Simulation summary

We ran HSE06 on r2SCAN geometries on the recoil ejection of Br from the surface of initially bare amorphous HfO2, then modified (added HBr: 7.5 per nm²) (kick along the outward normal to the Br atom, which has no covalent bonds to the surface and lies 2.23 Å below the highest atom, 1.19 nm² cell at 0 K) (remark: not checked against measurements; it's an ion on the surface but leaves neutral, so this includes moving an electron; a learned potential made the glass) and found that its E_removal (neutral Br to infinite separation, unrelaxed) is 4.98 eV. We ran HSE06 on r2SCAN geometries on the recoil ejection of Si from the surface of Br-terminated Si(100)-(2×1) (one Br per dimer atom) (Si kicked along the outward surface normal, bonded by 4 Si-Si bonds, 3.31 Å beneath the topmost atom, 1.18 nm² supercell, T = 0 K) (remark: the same calculation in r2SCAN missed its lab check on differences between elements' cohesive energies) and found that its E_removal (neutral Si to infinite separation, unrelaxed) is 9.00 eV. When the recoil ejection of SiF2(OH) from the surface of α-cristobalite SiO2(101) bearing 4.9 F per nm², subsequently dosed with 3.7 HF per nm² (COM kick to SiF2(OH) along the outward normal, 1 Si-O bond to slab, group's Si at depth 1.03 Å from topmost atom, A_cell = 1.63 nm², T = 0 K) is calculated with RPBE on r2SCAN geometries (remark: not checked against measurements), the frozen-fragment dissociation energy for loss of neutral SiF2(OH) is 5.75 eV.